Simulation summary

Compound & Case & Method & Remark & ⁷¹Ga quadrupolar coupling constant C_Q [MHz] \\
\hline
a-InGaZnO4 cooled at a rate of 3 × 10¹² K/s & Ga atom (bonded to 4 O; 3.46 Å from the defect) at an O vacancy holding two H (charge 0; as two H on metals; the missing O was bonded to 2 In and 1 Zn; nearest metals In at 2.0 Å, In at 2.1 Å, Zn at 2.2 Å, Ga at 2.9 Å and Zn at 3.3 Å) & HSE06 on r²SCAN geometries & such values missed their lab check; a learned potential made the glass & 16.8 \\